Calculated properties

Formula; Symmetry; Method; Result
Ca3Cu4Ga2; C2/m; DFT (r2SCAN); "first-neighbor distance r(Cu–Ga) 2.46 Å; first-neighbor distance r(Ca–Cu) 2.87 Å"
IrN2Rb2; P-3m1; r2SCAN+rVV10; V/N 24 Å^3/atom